Computed values

When neutral B_i in rhombohedral Al2B4N5As (R3, no. 146) (periodic cell with 48 atoms) is calculated with r2SCAN+rVV10, the total magnetization of the cell is 1 μB and the maximum local spin moment is 0.140 μB. We ran DFT-LDA on neutral B_P (site 4 of 4) in trigonal B3P2Sb (P3m1, no. 156) (periodic cell with 48 atoms) (remark: doubtful: the moment doesn't fit the electron count, so bands are partly filled on this k-mesh) and found that its total magnetization of the cell is 0.631 μB and its maximum local spin moment is 0.140 μB. We ran optB86b-vdW+U+SOC on Mn_Sn in alpha-PbO2-type tin dioxide (Pbcn, no. 60) (25% Mn doping) and found that its total magnetization of the cell is 2.999 μB, its maximum local spin moment is 3.015 μB and its highest atom-resolved orbital moment mL in absolute value is 0.024 μB. We ran DFT (PBEsol) on a neutral Al vacancy in SrGd2Al2O7 (I4/mmm) (48-atom cell) and found that its total magnetization of the cell is 53 μB and its maximum local spin moment is 6.832 μB. When neutral v_O (next to 3 V) in monoclinic V2SrO5 (P2_1/m, no. 11) (periodic cell with 32 atoms) is calculated with DFT (PBEsol) (remark: doubtful: it relaxed to a cell whose proportions differ from the given one's by over 8%), the total magnetization of the cell is 0.001 μB and the maximum local spin moment is 0.953 μB. When Ge_B in rhombohedral SrB2PtO6 (R-3, no. 148) (12.5% Ge doping) is calculated with TASK, the total magnetization of the cell is 1 μB and the maximum local spin moment is 0.688 μB. We ran r2SCAN meta-GGA on Bi_Se (site 1 of 5) in monoclinic Cd3Mg2Se5 (Cm, no. 8) (substitution level 1/15) and found that its total magnetization of the cell is 1 μB and its maximum local spin moment is 0.290 μB. We ran HSE06 hybrid DFT on La_Ba in tetragonal Cu4BaO4 (P4/nbm, no. 125) (substitution level 1/4) and found that its total magnetization of the cell is 7 μB and its maximum local spin moment is 0.455 μB. We ran Hartree-Fock on neutral V_Mg in tetragonal MgB2S4 (I4/m, no. 87) (periodic cell with 56 atoms) and found that its total magnetization of the cell is 0.000 μB and its maximum local spin moment is 0.000 μB. When neutral V_Mn in trigonal RuMn2C6N6 (P-31m, no. 162) (periodic cell with 30 atoms) is calculated with r2SCAN meta-GGA, the total magnetization of the cell is 3 μB and the maximum local spin moment is 4.398 μB. We ran TASK on a neutral F interstitial in LiRuF6 (P312) (24-atom cell) and found that its total magnetization of the cell is 8 μB and its maximum local spin moment is 2.263 μB. When Mn_Co in trigonal Co2BaF6 (P-31m, no. 162) (substitution level 1/6) is calculated with PBEsol+SOC, the total magnetization of the cell is 19.98 μB, the maximum local spin moment is 4.546 μB and the highest atom-resolved orbital moment mL in absolute value is 0.158 μB.